Q: What does r2SCAN+rVV10 give for Y8SnAs3Te4 [R-3m]?
A: The Fermi-level density of states is 0.36 per eV per atom.